- HfTa₃V₈ [P3m1, #156]: r²SCAN DOS at the Fermi level 1.19 per eV per atom